Q: What does a learned potential, quasi-harmonic to first order, on a structure that the potential relaxed and DFT didn't give for chalcopyrite ZnSiP$_2$ [I-42d, no. 122]?
A: The thermal expansion coefficient along the c axis at 300 K from a machine-learned potential is 2.4 ppm/K.
Measurements on it find a linear thermal expansion coefficient of 1.5 10⁻⁶/K (chalcopyrite, along c, 298 K).